First-principles data

| Compound | Space group | System | Method | E_surf [J m⁻²] |
|---|---|---|---|---|
| Mg4Pt5Al | P4/mmm, no. 123 | (101)-oriented surface, 8.6 Å film | PET-OMAD-S (machine-learned potential) | 1.82 |